DFT-LDA predicts that Hf₆Mn₃Ni₂Ir [Immm] (remark: doubtful: it includes the strain energy of another functional's geometry) has an enthalpy of mixing ΔH_mix from the Fm-3m end members Hf₂MnIr and Hf₂MnNi of 9.236 meV atom⁻¹.